DFT results

a-HfO<sub>2</sub> with an OH site density of 6.7 sites/nm², H2O adsorbed on a full inhibitor layer of benzotriazole (bound by benzotriazole + OH* → C6H4N3* + H2O; 4.2 per nm²), 1.19 nm² periodic slab model by optB88-vdW//r²SCAN+rVV10 (remark: r2SCAN+rVV10 missed its lab check on layers' densities and losses; one patch of a glass that a learned potential made) → molecular adsorption energy (negative if bound) -0.99 eV
pristine (100) surface of TiN, Mo(CO)6 adsorbed on a full inhibitor layer of butylamine (bound by BuNH2 → C4H10N* + ½ H2; 5.6 per nm²), less one molecule per cell,, 1.78 nm² periodic slab model by r²SCAN+rVV10 (remark: not checked against measurements; the adsorbed precursor has a lower state, perhaps behind a barrier) → molecular adsorption energy (negative if bound) -0.48 eV